First-principles data

The reaction pyrrole → NC4H4* + H* (by N-H scission, opening one of the surface's Si-O bonds) on amorphous SiO2 with 4.1 OH per nm² (1.45 nm² cell) was studied in HSE06-D3(BJ)//r²SCAN+rVV10 (remark: r2SCAN+rVV10 missed its lab check on barriers; one patch of a glass that a learned potential made; the slab has a lower form), where its transition-state energy referenced to the reactants at infinite separation equals 1.31 eV.
Within HSE06 on r²SCAN geometries, a Zn atom (bonded to 4 O; 3.19 Å from the defect) at interstitial H (charge +1; as a hydroxyl; nearest metals Zn at 2.4 Å, Zn at 2.4 Å, Zn at 2.5 Å, Ga at 2.6 Å and Ga at 2.7 Å) in amorphous Ga-Zn-O with Ga:Zn = 1:1 (remark: such values missed their lab check; a learned potential made the glass; includes a lasting rearrangement of the glass) is found to have a ⁶⁷Zn quadrupole coupling constant (C_Q) of 25.6 MHz.
the gas-phase reaction RhCp(CO)(OH2) → RhCp(CO) + H2O was studied in PBE0-D3(BJ) (remark: not checked against measurements; a ground state's spin is unsure), where its BDE at 298 K equals 70.2 kJ/mol and its molar reaction entropy Δ_rS_m at 298 K and 1 bar equals 136 J/(mol K).
Within RPBE on rescaled r²SCAN geometries, C at a vacancy trap on the Ti sublattice of TiSi2 (titanium disilicide) [Fddd, orthorhombic] (C coordinated by 4 Si, vacancy formation energy included, referenced to diamond and elemental Ti) (remark: not checked against measurements) is found to have a solution energy without ZPE correction of 5.25 eV.
As substituting for Si at the Σ13 (510)[001] symmetric tilt grain boundary in diamond-cubic Si (substituting for Si 3.5 Å from the boundary plane, charge 0, one solute atom per 1.51 nm²) was studied in r²SCAN (remark: not checked against measurements; a carrier is delocalized, so it depends on the cell's size), where its solute segregation energy, referenced to a substitutional site in bulk Si (negative values favour segregation) equals -0.16 eV.
Within LC-ωPBE-D3(BJ)/SMD//B3LYP-D4, the aqueous cleavage of the Si-P bond of SiH2(OH)-PH2 (a cluster model of phosphorus-doped silicon) by OH⁻ (3 further explicit waters, etchant at 1 mol/L, associative path) (remark: this method missed its lab check; the change with temperature is unreliable) is found to have a log₁₀(k_TST/s⁻¹) per bond (80 °C, [etchant] = 1 M) of 3.9.
Within r²SCAN-D4/SMD//B3LYP-D4, the reaction of the F⁻ anion with SiH2(GeH3)–GeH3 (model compound for SiGe) that cleaves the Si–Ge linkage in water (3 additional explicit H₂O, etchant at 1 mol L⁻¹, associative reaction path) (remark: this method missed its lab check; ωB97M-V's barriers for Ge and SiGe are far above those from measured etch rates) is found to have a maximum Gibbs energy rise from the reactants or any minimum to a later transition state at 25 °C of 78.8 kJ/mol and a log₁₀(k_TST/s⁻¹) per bond (25 °C, [etchant] = 1 M) of -1.0.
Within r²SCAN-D4/SMD//B3LYP-D4, the aqueous cleavage of the Si-Ge bond of SiH(SiH3)2-GeH3 (a cluster model of SiGe) by F⁻ (3 further explicit waters, etchant at 1 mol/L, associative path) (remark: this method missed its lab check; the change with temperature is unreliable; ωB97M-V's barriers for Ge and SiGe are far above those from measured etch rates) is found to have a log₁₀(k_TST/s⁻¹) per bond (80 °C, [etchant] = 1 M) of -3.3.
The (Sn_Ga + v_Zn) complex in InGaZnO4 (IGZO) [P2/m, monoclinic] (Ga and Zn ordered in rows, charge 0, spin 1/2, about C1 symmetry, nucleus: Zn with 4 O at 1.96 to 2.01 Å, 4.4 Å from the atom with the most spin) was studied in HSE06 (remark: this charge is never the stable one; the isotropic part lacks core polarization), where its ⁶⁷Zn A-tensor principal value closest to zero equals -1.74 MHz, its principal component of A(⁶⁷Zn) with the second-largest absolute value equals -2.55 MHz and its ⁶⁷Zn A-tensor principal value (largest by magnitude) equals -3.13 MHz.
Within ωB97M-V//ωB97X-D3(BJ), the vapor-phase ligand metathesis of BCl3 with SiH4 giving BHCl2 and SiH3Cl (remark: not checked against measurements) is found to have a molar reaction enthalpy Δ_rH at T = 298 K of -13.2 kJ/mol, a ΔG_rxn (100 °C, 1 bar) of -22.3 kJ/mol, a ΔG_rxn (200 °C, 1 bar) of -24.7 kJ/mol, a ΔG_rxn (300 °C, 1 bar) of -27.0 kJ/mol and a ΔG_rxn (400 °C, 1 bar) of -29.2 kJ/mol.
Within RPBE//r²SCAN+rVV10, the etch reaction Ru(s) + 3 CO(g) → Ru(CO)3(g) of Ru bulk [P63/mmc] (remark: only r2SCAN+rVV10 has a lab check's verdict) is found to have an overall ΔE per removed atom of -0.35 eV.
Within r²SCAN, the (v_Sc + H_i) complex in C-type scandia (charge state -2, at the Sc site coordinated by 6 O at 2.08–2.16 Å) is found to have a Bader charge on a single O atom at 1.5 Å from the defect centre of -1.42 e, a Bader charge on a single O atom at 1.9 Å from the defect centre of -1.33 e, a mean Bader charge per atom for 2 O atoms lying 2.6 Å from the defect center of -1.32 e, a Bader charge on a single O atom at 2.7 Å from the defect centre of -1.31 e, a Bader charge on a single O atom at 2.9 Å from the defect centre of -1.33 e and a Bader charge on a single Sc atom at 3.0 Å from the defect centre of 2.07 e.